First-principles data

1. hexagonal Mg<sub>14</sub>InBi in No. 187, neutral He interstitial (He<sub>i</sub>), 48-atom supercell: HSEsol density of states within about 0.4 eV of the Fermi level 0.348 states/eV per atom
2. Ca3PtGa3Sn2 in P-62m, (10-10) surface, 18.7 Å film: hybrid DFT (HSE06) (remark: doubtful: it includes the strain energy of another functional's geometry) surface energy 0.81 J/m2
3. Zn2WO4 in C2/c, (001) surface, 10.8 Å film: SOGGA (remark: doubtful: it includes the strain energy of another functional's geometry) surface energy 0.88 J/m2
4. rhombohedral In<sub>3</sub>Ga<sub>4</sub>P<sub>4</sub>As<sub>3</sub> in No. 160, Sn on the P site (SnP) (next to 4 In), 1 of 12 replaced: DFT (PBEsol) (remark: doubtful: it relaxed to a cell whose proportions differ from the given one's by over 8%) substitution energy 1.72 eV
5. tetragonal VPt<sub>6</sub>Pd in No. 123: OFR2 density of states within about 0.4 eV of the Fermi level 1.062 states/eV per atom
6. tetragonal Ti<sub>4</sub>CoBi<sub>2</sub>(101) slab in No. 140, film 8.7 angstroms in thickness: DFT (PBEsol) surface energy 1.70 J/m2
7. rhombohedral Ti<sub>2</sub>V<sub>2</sub>W<sub>3</sub> in No. 166: DFT (PBEsol) density of states within about 0.2 eV of the Fermi level 1.386 states/eV per atom, shear modulus (Hill average) 67.89 GPa, Young's modulus (Hill average) 184.7 GPa, elastic constant C11 308.0 GPa, elastic constant C12 172.0 GPa, elastic constant C13 179.7 GPa
8. BaCaMgAu2 in I-4m2, neutral Ba vacancy, 25-atom cell: DFT (PBEsol) density of states within about 0.4 eV of the Fermi level 0.592 states/eV per atom
9. MgZnSe2 in Pmc21, (010) surface, 21.3 Å film: MS0 electron affinity 3.50 eV
10. tetragonal Y<sub>3</sub>Fe<sub>4</sub>Si<sub>4</sub> in No. 121: DFT (PBEsol) density of states within about 0.4 eV of the Fermi level 0.860 states/eV per atom
11. triclinic Fe<sub>8</sub>Pt<sub>6</sub>CoPd in No. 2: DFT (PBEsol) density of states within about 0.4 eV of the Fermi level 0.886 states/eV per atom, spin polarisation near the Fermi level -28.08 %, largest spin moment on one atom 2.887 μB, energy of mixing from Fe4Pt3Co and Fe4Pt3Pd in the C2/m structure 1.999 meV/atom
12. AgInSeO5 in C2/c: MS2 calculated widest gap near the Fermi level 0.674 eV, calculated gap between filled and empty levels 0.674 eV
13. Sc7In in Fm-3m: WC density of states within about 0.4 eV of the Fermi level 1.629 states/eV per atom
14. orthorhombic Ca<sub>3</sub>PClIBr in No. 47: hybrid DFT (HSE06) mean distance from I to its 4 nearest neighbours 3.021 Å
15. triclinic Sn<sub>5</sub>Ge<sub>3</sub>Si<sub>4</sub> in No. 1, neutral vacant Si site (VSi) (next to 1 Si and 3 Sn), 24-atom supercell: DFT (r2SCAN) mean outward shift of the defect site's first shell of neighbours -0.341 Å, largest shift of a host atom 1.049 Å
16. Zr3Co4Ge2Si2 in Immm, neutral Zr vacancy (12-fold site), 33-atom cell: HISS density of states within about 0.4 eV of the Fermi level 0.317 states/eV per atom
17. tetragonal SrNi<sub>4</sub>P<sub>2</sub>(001) slab in No. 136, film 8.7 angstroms in thickness: DFT (PBEsol) work function 3.66 eV
18. tetragonal BaMg<sub>8</sub>Al<sub>4</sub> in No. 139, Cd on the Mg site (CdMg) (10-fold site), 1 of 32 replaced: r2SCAN+SOC density of states within about 0.4 eV of the Fermi level 0.360 states/eV per atom
19. tetragonal MnFe<sub>4</sub>Al<sub>3</sub>(110) slab in No. 123, film 4.0 angstroms in thickness: PBEsol+DMFT largest lasting moment of a d shell in the paramagnet 3.601 μB, largest instantaneous moment of a d shell 3.740 μB
20. SrZn2AlSi in C2: DFT (r2SCAN) density of states within about 0.4 eV of the Fermi level 0.214 states/eV per atom
21. orthorhombic Co<sub>3</sub>IrAlGa<sub>3</sub> in No. 47: DFT (r2SCAN) (remark: doubtful: the cells may be in different spin or electronic states, so their differences needn't come from the stated change) bulk modulus 213 GPa
22. rhombohedral Mg<sub>3</sub>VRh<sub>4</sub> in No. 166: DFT (PBEsol) elastic constant C33 275.6 GPa, elastic constant C44 70.48 GPa, Poisson's ratio (Hill average) 0.292, longitudinal speed of sound in a polycrystal 5.705 km/s, transverse speed of sound in a polycrystal 3.094 km/s, elastic Debye temperature 424.9 K
23. tetragonal BaCa<sub>3</sub>Mg<sub>4</sub>Bi<sub>8</sub> in No. 107: hybrid DFT (HSE06) calculated band gap 0.00 eV
24. hexagonal La<sub>2</sub>O<sub>3</sub> in No. 164, neutral Li interstitial (Li<sub>i</sub>), 30-atom supercell: hybrid DFT (HSE06) calculated widest gap near the Fermi level 4.070 eV, calculated gap between filled and empty levels 0.424 eV, net spin moment of the cell 1 μB, largest spin moment on one atom 0.102 μB; vs observed: undoped La2O3 (hexagonal, P-3m1): band gap = 5.8 eV